Simulation summary

crystal & symmetry & system & method & remark & result \\
\hline
Mo substituting for Si at the (131) twin boundary in C54 TiSi2 & - & one solute atom per 0.73 nm², with a the shortest axis and c the longest & RPBE & not checked against measurements & Rice-Wang change in the work of separation per solute atom (negative if embrittling) (solute at its most stable site on either fracture surface) 0.14 eV \\
freestanding ZrO$_{2}$ membrane with (001) faces and 6 cation layers, derived from the polar oIII polymorph (Pca2_1) & - & polar axis c, 1×2 cell, with 2 × (OH⁻ added on the positive face and H⁺ added on the negative face), doped with 1 N for O and 1 F for O per 53 Å² cell, dopants in the outermost cation layer at the polarization's negative face & r²SCAN+rVV10 & not checked against measurements & shortest distance from N to F 2.96 Å; mean change in the bond vectors far from the dopants 0.01 Å \\
ruthenium & P6$_{3}$/mmc & pair of substitutional Al and Ti atoms on the Ru sublattice, separated by 3.77 Å, their lattice sites by 3.79 Å, 4 host atoms adjacent to both, 96-site supercell & r2SCAN & - & change in the relaxation volume on pairing 0.0 Å³; largest displacement of a host atom 0.05 Å; Bader charge of Al 2.00 e; shortest Al-Ru distance 2.66 Å; displacement of Al off the lattice site 0.02 Å; Bader charge of Ti 1.43 e \\
dissociation of adsorbed N$_{2}$H$_{4}$ into 2 NH$_{2}$* on Ir(211) precovered with 1.6 EtCp nm⁻² & - & slab area 1.82 × 10⁻¹⁴ cm² per cell & rev-vdW-DF2 & this method missed its lab check on clean surfaces' barriers; any barrier to entering the layer is left out & energy of the transition state relative to the gas-phase reactant -1.46 eV \\
w-aluminum nitride & - & complex of a N-site vacancy and Sc substituting for Al, charge -2, spin 1/2, about C1 symmetry, nucleus: Al with 4 N at 1.86 to 1.90 Å, 5.27 Å from the atom with the most spin & HSE06 & - & quadrupole coupling eQVzz/h of ²⁷Al -2.75 MHz; field-gradient asymmetry η 0.78; net spin on the atom (in its Voronoi cell) 0.010 electrons; net s spin on the atom (in its PAW sphere) 0.003 electrons; net p spin on the atom (in its PAW sphere) 0.004 electrons; net d spin on the atom (in its PAW sphere) 0.001 electrons \\
interstitial Ge defect in the near-interface region of a HfO$_{2}$/SiO$_{2}$/Si$_{0.75}$Ge$_{0.25}$(001) stack with the Si$_{0.75}$Ge$_{0.25}$ strained to match Si & - & 7.0 Å into the Si0.75Ge0.25 from interface 4, the lower (001) face of Si0.75Ge0.25 against SiO2, bonded to 2 Ge + 4 Si at charge +2, bonded to 3 Si at charge -2 & r2SCAN & one site in one model; the same calculation in HSE06 missed its lab check & transition level above valence band of Si0.75Ge0.25 (+2/0) 0.14 eV \\
a free-standing (111) film of 6 cation layers cut from cubic (fluorite, Fm-3m) CeO2 & - & 1×2 cell, bare, doped with 2 La for Ce and 1 O vacancy per 102 Å² cell, dopants in the outermost cation layer & LDA on r²SCAN+rVV10 geometries & not checked against measurements & solution energy (taking up hexagonal La2O3 and giving off fluorite CeO2) -0.337 eV per La; change on doping in the vacuum-level step (face near the dopants minus far face) -0.19 eV \\
Mg diffusion along the coincidence interface of Rh(111) with N-terminated TiN(111) & - & matched at 16:13 surface cells, rotated by 13.9°, TiN strained by -0.4% and -0.4% & PBEsol & the same calculation in r2SCAN missed its lab check; an idealized interface & energy of the substitutional Mg above the most stable state of Mg there 0.00 eV; energy of the pair of substitutional Mg and a vacancy on Rh sites above the most stable state of Mg there 0.68 eV \\
Mo_Al near the a-Al$_{2}$O$_{3}$/a-InGaZnO$_{4}$ interface & - & 0.6 Å into the amorphous Al2O3 from interface 2, at a site bonded to 4 O, Fermi level at the VBM of amorphous InGaZnO4, against bcc Mo and fcc Al & r2SCAN & one site in one model; includes a wider rearrangement of the stack; not converged with the cell's size; not checked against measurements & formation energy (charge +2) 0.78 eV \\
a free-standing (011) film of 8 cation layers cut from polar orthorhombic (Pca21) Hf0.5Zr0.5O2 & - & polar axis c, Hf and Zr in alternate planes, 1×2 cell, with 1 × (OH⁻ added on the positive face and H⁺ added on the negative face) per 75 Å² cell & r²SCAN+rVV10 & not checked against measurements & polar displacement of the cations relative to the anions in the film's middle (in-plane magnitude) 0.176 Å \\
the gas-phase protolysis Ga(CH3)3 + HN(CH3)2 → Ga(N(CH3)2)(CH3)2 + CH4 & - & - & r²SCAN-D4//ωB97X-D3(BJ) & the same calculation in ωB97M-V missed its lab check on activation energies & activation enthalpy at 298 K (from separated reactants, singlet path) 33.8 kJ/mol \\
amorphous gallium zinc oxide with an atomic Ga:Zn ratio of 5:1 & - & O atom (bonded to 2 Ga and 1 Zn; 2.53 Å from the defect) at an O vacancy holding two H (charge 0; as two H on metals; the missing O was bonded to 2 Ga and 1 Zn; nearest metals Ga at 1.7 Å, Ga at 1.9 Å, Zn at 2.0 Å, Ga at 3.0 Å and Ga at 3.2 Å) & HSE06 on r²SCAN geometries & such values missed their lab check; a learned potential made the glass & quadrupole coupling C_Q of ¹⁷O -2.26 MHz \\
c-silicon & - & complex of a substitutional S dopant and a substitutional Au dopant, spin-polarized, total moment 1 μB at charge state 0 and 0 μB at charge state -1 & HISS & from an extrapolated curve; such barriers missed their lab check, and real ones can be far lower & classical capture barrier from the configuration-coordinate curves (hole capture at charge -1) 1.63 eV \\
α-cristobalite SiO2(101) with 4.9 single silanols per nm² & - & band of the bend of CH bonded to two C and Hf (the 6th highest in wavenumber of 7 such; one mode per cell) at the reacting site after the step O-H* + Hf(MeCp)2Me(OMe) → O-Hf(MeCp)Me(OMe)* + MeCpH, 1.6 nm² cell & r²SCAN+rVV10 & not checked against measurements; the product may have lower forms & infrared intensity (per cell, field normal to the surface) 18 km/mol \\
4H-SiC & P63mc & Sc on Si's site next to a vacancy of C, 4H polytype, charge 0, spin 1/2, on the hexagonal site of C and the quasi-cubic site of Si, about Cs symmetry, nucleus: Si with 4 C at 1.88 to 1.89 Å, 3.01 Å from the atom with the most spin, mean of 2 alike & HSE06 & the isotropic part lacks core polarization & principal ²⁹Si hyperfine value (smallest in size) -14.0 MHz; principal ²⁹Si hyperfine value (middle in size) -14.3 MHz; principal ²⁹Si hyperfine value (largest in size) -19.4 MHz \\
monoclinic hafnium oxide & - & complex of a H interstitial defect and In substituting for Hf, charge +1, spin 1/2, about C1 symmetry, nucleus: In with 6 O at 2.07 to 2.33 Å, part of the defect, 2.51 Å from the atom with the most spin & HSE06 & - & quadrupole coupling eQVzz/h of ¹¹⁵In 143 MHz; field-gradient asymmetry η 0.64; net spin on the atom (in its Voronoi cell) 0.001 electrons; net s spin on the atom (in its PAW sphere) -0.005 electrons; net p spin on the atom (in its PAW sphere) -0.003 electrons; net d spin on the atom (in its PAW sphere) 0.005 electrons \\
hydroxylated α-Al2O3(0001), with 15.3 bridging OH per nm² & - & band of the O-H stretch of hydrogen-bonded OH bonded to two Al (the lower in wavenumber of 2 such; one mode per cell) at the reacting site after the step O-H* + O-HfCl3* → (O)2HfCl2* + HCl (earlier: HfCl4 binds at O-H and loses Cl as HCl), 1.4 nm² cell & r²SCAN+rVV10 & the product may have lower forms & mean length of the stretching bonds 0.969 Å; Cartesian force constant between the bond's two atoms (along the bond) 44.9 eV/Å²; hydrogen-bond length from H to Cl 2.29 Å \\
F-terminated wurtzite ZnO(10$\bar{1}$0) with 11.9 F/nm² & - & ligand transfer F* + TaCl5 → Cl* + TaFCl4, which hands Cl to a top Zn atom (originally bonded to 4 F and 1 O), periodic surface cell, 1.34 nm² in area & transition-state theory on ωB97M-V//r²SCAN+rVV10 & r2SCAN+rVV10 missed its lab check on barriers; a higher saddle may lie on the way; a lower path may exist; the products lie above the transition state; the surface is metastable, as it has a lower form & log10 of the rate constant of crossing the barrier in s⁻¹ (from the adsorbed state, 150 °C) 9.4; log10 of the rate constant of crossing the barrier in s⁻¹ (from the adsorbed state, 250 °C) 10.1; log10 of the rate constant of crossing the barrier in s⁻¹ (from the adsorbed state, 350 °C) 10.5 \\
gaseous FeCl2(CO)3 & - & name: tricarbonyldichloroiron & G0W0@ωB97X-D3(BJ)//ωB97X-D3(BJ) & not checked against measurements; a ground state's spin is unsure & binding energy of occupied level 1 (counted from the highest, with levels of like energy grouped) 9.3 eV; binding energy of occupied level 2 (counted from the highest, with levels of like energy grouped) 10.0 eV; binding energy of occupied level 3 (counted from the highest, with levels of like energy grouped) 10.2 eV; binding energy of occupied level 4 (counted from the highest, with levels of like energy grouped) 10.6 eV; binding energy of occupied level 5 (counted from the highest, with levels of like energy grouped) 10.9 eV; binding energy of occupied level 6 (counted from the highest, with levels of like energy grouped) 10.9 eV \\
Tb-doped tetragonal (P42/nmc) HfO$_{2}$ with Tb on 6.25% of cation sites and compensating vacancies on 1.56% of O sites & - & zero stress, one Hf$_{30}$Tb$_{2}$O$_{63}$ special quasirandom structure (SQS) & LDA & not checked against measurements & shortest edge of the pseudocubic cell 5.022 Å; middle edge of the pseudocubic cell 5.035 Å; longest edge of the pseudocubic cell 5.084 Å \\
Si$_{3}$N$_{4}$/Al$_{0.25}$Ga$_{0.75}$N system (polar Al$_{0.25}$Ga$_{0.75}$N orientations) & - & Si atom (bonded to 4 N at 1.68 to 1.88 Å; 2.4 Å from the defect's centre; 4.4 Å into the amorphous Si3N4 from the interface at the N face (000-1) of Al0.25Ga0.75N) at an N vacancy (charge +3; 5.3 Å into the amorphous Si3N4 from the interface at the N face (000-1) of Al0.25Ga0.75N) in a stack & HSE06 ΔSCF & atoms' shifts narrowly missed their lab check; one small model of the interface; includes a wider rearrangement of the stack; atoms move off their sites; the frozen core made Si's shifts 12% too large in test molecules & core-level Si 2p binding-energy shift (relative to the same atom without the defect) 1.17 eV \\
diffusion of the pair of substitutional Cl and a vacancy on Ni sites along the (011) twin boundary in MnP-type NiSi & - & - & PBEsol & not checked against measurements; may depend on the cell's width; the defect's lowest form includes an antisite, and might come apart & segregation energy from the same defect in bulk NiSi (negative if bound) -0.60 eV \\
uncovered (110) face of molybdenum & - & C atom (bonded to 2 H, N and C; one of 4 alike) of intact adsorbed Hf(NEtMe)4, 0.65 nm⁻² coverage & r²SCAN+rVV10 & - & shortest bond length C-H 1.09 Å; longest bond length C-H 1.12 Å; bond length C-N 1.47 Å; bond length C-C 1.53 Å; height above the adsorbate-free surface's top heavy atom 2.8 Å \\
hydrogen-terminated germanium (110) with one Ge-H bond per top-layer atom & - & etch step (*Ge)(*GeH)2Ge(OCH3) + HF(g) → (*Ge)(*GeH)GeF(OCH3) + *GeH2 (HF breaking the Ge-Ge chain bond), simulation box with 1.36 nm² in-plane area & HSE06-D3(BJ)//r²SCAN+rVV10 & not checked against measurements & adsorption energy before reaction (negative if bound) -0.46 eV; reaction energy (from the separated reactants to the product) 0.71 eV; reaction energy (from the separated reactants to the product, at the best site found) 0.67 eV \\
wurtzite-type Al$_{0.67}$Sc$_{0.33}$N with zinc substituted on 4.17% and hafnium on 4.17% of the cation sites & - & cell relaxed to zero stress, single Al$_{28}$Sc$_{16}$Hf$_{2}$Zn$_{2}$N$_{48}$ SQS, lowest-energy polarization inversion path found with no imposed uniformity, 48 f.u. & LDA & not checked against measurements & switching barrier 15.2 meV per formula unit \\
interstitial H near the interface of Si$_{3}$N$_{4}$ on the polar faces of GaN & - & interface 1: Ga-face GaN(0001)/Si$_{3}$N$_{4}$, 2.3 Å into GaN, coordination: 1 N (q = +1), 2 Ga (q = -1) & HSE06 & one site in one model; one charge is only metastable; this method missed its lab check; includes rebonding & mass-weighted displacement ΔQ between the charge states (+1/0) 8.1 amu^½ Å \\
unsupported w-ZnO(0001) film (P6_3mc, 7 cation layers) & - & 2×2 surface cell, positive face with 2 OH⁻ added, negative face with 2 H⁺ added, 1 Mg replacing Zn per 36 Å² cell, located in the negative face's outermost cation layer & LDA on r²SCAN+rVV10 geometries & not checked against measurements; sensitive to the arrangement of H & change on doping in the vacuum-level step (polarization's positive face minus polarization's negative face) 0.08 eV \\
hexagonal gallium nitride & - & complex of Zn substituting for Ga and In substituting for Ga, charge 0, spin 1/2, about Cs symmetry, nucleus: Ga with 4 N at 1.94 to 1.96 Å, 1.94 Å from the atom with the most spin & r²SCAN on HSE06 geometries & the isotropic part lacks core polarization; in a test radical the isotropic part was over 25% off the all-electron value & isotropic ⁶⁹Ga hyperfine coupling a -55.3 MHz; axial ⁶⁹Ga hyperfine coupling b (A∥ = a + 2b) -1.14 MHz \\
amorphous indium gallium oxide with an atomic In:Ga ratio of 1:1 & - & O atom (bonded to 3 In and 1 Ga; 3.97 Å from the defect) at an O vacancy (charge +2; the missing O was bonded to 2 In and 1 Ga; nearest metals In at 2.1 Å, In at 2.7 Å, Ga at 3.0 Å, Ga at 3.0 Å and Ga at 3.2 Å) & LAK on r²SCAN geometries & such values missed their lab check; a learned potential made the glass; includes a lasting rearrangement of the glass & quadrupole coupling C_Q of ¹⁷O 1.56 MHz \\
MgO & Fm-3m & Ti on Mg's site next to a vacancy of Mg, charge -1, spin 1/2, about Cs symmetry, nucleus: Ti with 6 O at 1.95 to 2.17 Å, part of the defect and with the most spin & r²SCAN on HSE06 geometries & not checked against measurements & quadrupole coupling eQVzz/h of ⁴⁷Ti 32.2 MHz \\
hexagonal boron nitride & - & complex of N on the B site and Mg substituting for B, at the measured lattice, charge 0, spin 1/2, about C1 symmetry, nucleus: N with 3 B at 1.43 to 1.44 Å, 2.87 Å from the atom with the most spin & HSE06 & - & isotropic ¹⁴N hyperfine coupling a 1.24 MHz; axial ¹⁴N hyperfine coupling b (A∥ = a + 2b) 1.82 MHz; quadrupole coupling eQVzz/h of ¹⁴N -0.28 MHz; field-gradient asymmetry η 0.65; net spin on the atom (in its Voronoi cell) 0.033 electrons; net s spin on the atom (in its PAW sphere) 0.001 electrons \\
ZrB2 & P6/mmm & Si migration by the vacancy mechanism, on Zr's site, paired with a vacancy of Zr & r2SCAN & not checked against measurements; activation energies built on it missed their lab check & migration barrier (within the (001) plane) 4.52 eV; upper bound on the migration barrier (in all three dimensions) 8.35 eV; top of the highest hop in which the guest moves (above the lowest guest-vacancy pair) 4.52 eV \\